DFT results

Formula & Space group & System & Functional & Magnetic moment [Bohr magnetons per atom] \\
\hline
LaCoPO & P4/nmm & (100) surface plane, 3.9 Å film & vdW-DF-C09 & 0.00 \\